Calculated properties

- InLiMg14S15Se [Cm, no. 8]: derived from HSE06, and from the study of doping limits (r²SCAN, against HSE06's band edges) span between the two doping limits 1.41 eV
- zirconium tin carbide MAX phase(10-11) surface [P6_3/mmc, no. 194]: r2SCAN surface energy 1.76 J/m²
- Cd2Cu2MnTi2(001) surface [I4/mmm, no. 139]: r2SCAN work function 4.13 eV
- Cd3MgTe4 [Pmn2_1, no. 31]: HSE06 theoretical least direct gap 1.98 eV
- magnesium hafnate (MgHfO3) [R-3, no. 148]: HSE06 theoretical least direct gap 6.79 eV, density 7.25 g/cm³, energy above competing phases 55 meV/atom
- scandium orthoaluminate perovskite, interstitial hydrogen: SCAN (remark: in a cell of 20 atoms) binding energy of one added H atom -3.57 eV, volume that one added H atom takes up 3.3 Å³
- BaMn6O12 [C2/m, no. 12]: r²SCAN+U bulk modulus 142 GPa
- CsO6TeV [Ima2, no. 46]: HSE06 theoretical least direct gap 3.48 eV
- Ba2GaO6Ta [P-3m1, no. 164]: r2SCAN formation energy -3.00 eV per atom
- GdSnI8O23Cl [P1]: r²SCAN+rVV10 energy above competing phases 55 meV/atom, cohesive energy 3.23 eV/atom
- OsSiSr [P4/nmm, no. 129]: HSE06 theoretical band gap 0.00 eV
- K2SnTe4Zr [P2/c, no. 13]: r²SCAN+rVV10 shear modulus 19 GPa, Young's modulus 48 GPa
- In4SSe5(201) surface [C2/m, no. 12]: r2SCAN surface energy 0.15 J/m²
- Al6Ir [Cmcm, no. 63]: PBEsol formation energy -0.33 eV per atom
- Ga2SSe2 [R3m, no. 160]: r²SCAN+rVV10 density 4.96 g/cm³, energy above competing phases 93 meV/atom, cohesive energy 3.55 eV/atom
- hafnium molybdate (HfMo2O8) [Pmn2_1, no. 31]: r2SCAN (remark: with most of the surface rearranged) elongation of the equilibrium shape 1.14